DFT results

Task: estimate the rev-vdW-DF2//r²SCAN+rVV10 result for the reaction Zr* + 4 F* + 2 CH3CN(g) → Zr vacancy + ZrF4(CH3CN)2(g) at a top Zr atom (originally bonded to 6 F) on β-ZrF4 (100) surface (cell area 1.54 nm²) (remark: not checked against measurements).
Answer: overall energy of reaction per atom etched 1.45 eV

Task: estimate the HISS result for an O₂Si≡Si• centre near the SiO2/Si(001) interface, model 2 (0.9 Å into the amorphous SiO2 from interface 1, total charge +1, reaction: Si-F → bare Si + F in a nearby bond) (remark: one path at one site in one model; the bonds that change differ from those named; not checked against measurements).
Answer: final-state energy relative to the neutral passivated site and a hole at the Si valence-band maximum 0.59 eV

Q: What does RPBE//rev-vdW-DF2 give for the reaction NiCp(NO)* → Ni(NO)* + (Cp)* on Ni-terminated δ-Ni2Si(100) (axes b < a < c) precovered with 13.4 Si per nm² (1.05 nm² cell) (remark: the barrier may be too high, as the path starts above the reactants' lowest state; the surface itself rearranges; DFT didn't follow the whole path)?
A: The transition-state energy referenced to the vapor-phase reactant is 0.08 eV.

Q: What does r²SCAN ΔSCF on r²SCAN+rVV10 geometries give for a C atom (in C3H9ClSbSeSi; bonded to 3 H and Si; one of 3 alike) of the adsorbed product of the step O-SbCl2* + Se(SiMe3)2 → O-SbCl(Se(SiMe3))* + SiMe3Cl (earlier: SbCl3 binds at O-H and loses Cl as HCl) on hydroxylated α-cristobalite SiO2(101) (single silanols, 4.9 OH/nm²) (surface coverage 0.61 nm⁻²) (remark: not checked against measurements; the product may have lower forms; less sure, as electrons probably drifted into a level that the hole pulls down)?
A: The core-level C 1s binding-energy shift (relative to C bonded to 3 H and Si in gaseous Se(SiMe3)2) is -0.30 eV and the final-state (screening) part of the C 1s shift (relative to C bonded to 3 H and Si in gaseous Se(SiMe3)2) is -0.53 eV.

Task: estimate the PBEsol ΔSCF on r²SCAN+rVV10 geometries result for an F atom (bonded to 2 Hf of the surface) of reacted SiF4 (split into F3Si (on Hf and O) and F (on Hf)) on bare monoclinic HfO2(001) (coverage 0.95 per nm²) (remark: its lab check passed, but had no case like this; the surface is metastable, as it has a lower form; other products may be lower).
Answer: F 1s BE (vs. E_vac of the adsorbate-free surface, one-point calibration to experiment) 690.59 eV

Task: estimate the PBEsol on r²SCAN+rVV10 geometries result for a shorted capacitor of polar (Pca21) Hf0.5Zr0.5O2 (001) between Ni(111) electrodes (8 cation planes thick, ordered alloy, fcc Ni strained to fit the film, abrupt single-domain model, polarization counted from cubic fluorite) (remark: the same calculation in HSE06 missed its lab check).
Answer: n-type Schottky barrier with polarisation pointing away from the interface 1.60 eV, φ_Bn at the interface where P points from the film into the electrode 2.27 eV, p-type SBH (polarization away from the interface) 2.45 eV and hole injection barrier at the electrode to which the polarization points 1.78 eV

Q: What does r²SCAN molecular dynamics give for one impact of a neutral 25 eV Cl atom on clean β-Si3N4 (0001) surface after reconstruction (along the normal, targeting a point 0.1 Å from the highest Si, on a line 0.10 Å from Si 0.6 Å below the top and 1.66 Å from N at the top, slab at 0 K) (remark: one trajectory, not a mean)?
A: The maximum depth d_max of Cl below the topmost host atom (negative above it) is -0.64 Å, the closest-approach distance r_min of the projectile to any nitrogen atom is 1.93 Å, the closest-approach distance r_min of the projectile to any silicon atom is 1.41 Å, the max. recoil KE of any Si slab atom is 13.82 eV and the max. recoil KE of any N slab atom is 5.90 eV.

Q: What does r2SCAN give for barium difluoride (Fm-3m) (CaF2-type, under uniaxial tensile stress along [110])?
A: The minimum phonon frequency over q-points commensurate with a small supercell at a tensile strain of 12.5% (excluding acoustic modes at Γ, imaginary given as negative) is 1.55 THz and the minimum phonon frequency over q-points commensurate with a small supercell at a tensile strain of 15% (excluding acoustic modes at Γ, imaginary given as negative) is 0.51 THz.

Q: What does r²SCAN + transition-state theory with a kT/h prefactor give for a Si₂Ge≡Ge• centre near the SiO2/relaxed Si0.75Ge0.25(001) interface (1.4 Å into the Si0.75Ge0.25 from interface 1, total charge +1, reaction: Ge-H + H on an anion → bare Ge + H2) (remark: one path at one site in one model; the same calculation in HSE06 missed its lab check)?
A: The zero-point-corrected log10 of the reverse reaction rate in s⁻¹ at 125 °C is 8.9 and the zero-point-corrected log10 of the reverse reaction rate in s⁻¹ at 400 °C is 10.8.

Task: estimate the B3LYP-D4/C-PCM with no outer waters result for aqueous-phase [NiF(H2O)5]2+ (octahedral, one unpaired electron).
Answer: harmonic frequency of the highest-energy normal mode 3786 1/cm

Task: estimate the r²SCAN+rVV10 on rev-vdW-DF2 geometries result for an ordered monolayer of the alcohol C12H26O (R-OH → RO* + H*, R = dodecyl, H* on a surface anion) on bare tetragonal SrTiO3(001), TiO2-ended (remark: this kind of calculation missed its lab check; at one density or more, protons moved, so the layer isn't quite the equation's product).
Answer: grafting density that minimizes the energy per molecule (candidates 3.3 and 4.95) 3.30 molecules/nm²

Q: What does r²SCAN on r²SCAN+rVV10 geometries give for a Cl atom (in C2H6ClSi; bonded to Si) of reacted SiMe3Cl (split into C2H6ClSi (on C) and CH3 (on C)) on clean diamond C(100)(2×1), symmetric-dimer reconstruction (surface coverage 0.99 nm⁻²) (remark: other products may be lower)?
A: The Cl Bader charge (ground state) is -0.75 e, the Bader charge on core-ionised Cl, counting the hole's positive charge is -0.01 e and the screening electrons gained by the adsorbate with the core hole (Bader count, which overstates charge transfer) is 0.19.

Task: estimate the PBEsol on r²SCAN geometries result for Y diffusion via vacancies in titanium trialuminide (I4/mmm) (Al-site substitutional–vacancy pair, vacancy also on the Al site) (remark: the same calculation in r2SCAN missed its lab check).
Answer: diffusion activation energy at constant vacancy concentration 0.96 eV

Q: What does HSE06 on r²SCAN geometries give for one additional Sr atom in an sp²-bonded amorphous BN network (E_F at midgap) (remark: not checked against measurements; the glass is a bond-switching model)?
A: The energetically favoured charge state is 2 e.

Task: estimate the B3LYP-D4/C-PCM with 12 explicit outer waters result for [V(C4H4O6)(H2O)4]⁺(aq) (octahedral, triplet, ligand bound by 1 alcohol O and 1 carboxyl O, protonated at alcohol O and carboxyl O; ligand, in any protonation state: L-tartrate).
Answer: average of the V–O(alcohol) bond lengths 1.866 Å, average V–O(carboxyl) bond length 2.041 Å, average vanadium–water bond length 2.077 Å, total number of HBs donated to the outer solvating waters 8 and number of hydrogen bonds accepted from outer-sphere water molecules 6

Q: What does r2SCAN give for a Ga atom (bonded to 4 O; to 5 O without the defect; 2.38 Å from the defect) at an O vacancy (charge +2; the missing O was bonded to 1 In, 2 Ga and 1 Zn; nearest metals In at 2.1 Å, Zn at 2.3 Å, Ga at 2.4 Å, Ga at 2.4 Å and In at 2.8 Å) in amorphous indium gallium zinc oxide with an atomic ratio of In:Ga:Zn = 1:3:2 (remark: such values missed their lab check; a learned potential made the glass)?
A: The gallium-71 quadrupolar coupling C_Q is 17.7 MHz and the EFG asymmetry parameter η is 0.56.